DFT results

Task: estimate the RPBE ΔSCF on r²SCAN+rVV10 geometries result for an N atom (bonded to C and W) of intact adsorbed W(NtBu)2(NMe2)2 on structurally distorted (100)-oriented cubic TaN with a bare surface (0.65 nm⁻² coverage) (remark: its lab check passed, but had no case like this; the thin slab distorts; the surface is metastable, as it has a lower form; the slab is probably too thin, so it may be 0.4 eV off; at best metastable, as a reacted form is lower; a bond of the surface opens).
Answer: N 1s core-level binding energy (CLBE, Fermi-level reference, aligned to one measured peak) 396.86 eV and N 1s CLS relative to the substrate component -1.59 eV

Q: What does r²SCAN ΔSCF on r²SCAN+rVV10 geometries give for an N atom (bonded to H, and to 2 Si and 2 Ti of the surface) of intact adsorbed NH on clean C54-TiSi2(001) (0.64 nm⁻² coverage) (remark: its lab check passed, but had no case like this; the thin slab distorts; the surface is metastable, as it has a lower form)?
A: The N 1s core-level binding energy (CLBE, Fermi-level reference, aligned to one measured peak) is 398.68 eV.

Task: estimate the HSE06 ΔSCF on r²SCAN+rVV10 geometries result for an N atom (bonded to 2 C and Hf, and to Si of the surface) of intact adsorbed Hf(NMe2)4 on Si0.5Ge0.5(100), with OH on each dimer's Si and H on its Ge, on alternate sides of the row (coverage 0.82 per nm²) (remark: its lab check passed, but had no case like this; one random arrangement of the alloy; at best metastable, as a reacted form is lower).
Answer: EB(N 1s) (adsorbate-free surface E_vac = 0, calibrated to one experimental line) 403.60 eV

Q: What does PBEsol ΔSCF on r²SCAN+rVV10 geometries give for a surface N atom (bonded to H and 2 Si, and to Hf of the adsorbate; 0.8 Å below the adsorbate-free surface's top heavy atom) beside intact adsorbed HfCl4 on amorphous Si3N4 surface bearing 4.3 F nm⁻² and 4.3 NH nm⁻² (0.86 nm⁻² coverage) (remark: its lab check passed, but had no case like this; one small patch, and a learned potential made the glass; the surface is metastable, as it has a lower form)?
A: The EB(N 1s) (adsorbate-free surface E_vac = 0, calibrated to one experimental line) is 403.49 eV and the N 1s CLS relative to the substrate component is 0.56 eV.

Q: What does r²SCAN ΔSCF on r²SCAN+rVV10 geometries give for a surface N atom (bonded to 2 H and 3 Ti; donating an H bond to Cl, donating an H bond to N; 0.2 Å above the adsorbate-free surface's top heavy atom) beside intact adsorbed AlMe2Cl on TiN(111), with a full layer of NH in the places of the next N (coverage 1.08 per nm²) (remark: its lab check passed, but had no case like this; an idealized termination; a bond of the surface opens)?
A: The N 1s core-level binding energy (CLBE, Fermi-level reference, aligned to one measured peak) is 398.04 eV, the N 1s CLS relative to the substrate component is 0.82 eV, the N 1s initial-state shift vs. the substrate line is -0.34 eV and the final-state contribution to the N 1s core-level shift relative to the substrate peak is 1.16 eV.

Task: estimate the r²SCAN ΔSCF on r²SCAN+rVV10 geometries result for an N atom (in C4H12N2Ti; bonded to 2 C and Ti) of the adsorbed product of the step Ti(NMe2)3* → Ti(NMe2)2* + NMe2* (earlier: Ti(NMe2)4 dissociates at its bond to NMe2) on clean Ir(111) (0.98 nm⁻² coverage) (remark: its lab check passed, but had no case like this; the product may have lower forms).
Answer: N 1s core-level binding energy (CLBE, Fermi-level reference, aligned to one measured peak) 397.61 eV

Q: What does PBEsol ΔSCF on r²SCAN+rVV10 geometries give for an N atom (bonded to 2 C and Zr; N-C 1.45 Å, N-Zr 2.08 Å) of intact adsorbed Zr(NMe2)4 on bare Cu(111) (coverage 0.67 per nm²) (remark: its lab check passed, but had no case like this; the hole is probably overscreened in this small cell; a charge-transfer final state, so the main line may lie higher)?
A: The N 1s core-level binding energy (CLBE, Fermi-level reference, aligned to one measured peak) is 398.09 eV.

Task: estimate the PBEsol ΔSCF on r²SCAN+rVV10 geometries result for an N atom (in a molecule with no bond to the surface; bonded to 3 C; accepting an H bond from O; one of 2 alike) of intact adsorbed tetramethylethylenediamine on (101) face of alpha-cristobalite SiO2 carrying 4.9 hydroxyls per square nanometre as single silanols (0.61 nm⁻² coverage) (remark: its lab check passed, but had no case like this).
Answer: EB(N 1s) (adsorbate-free surface E_vac = 0, calibrated to one experimental line) 405.96 eV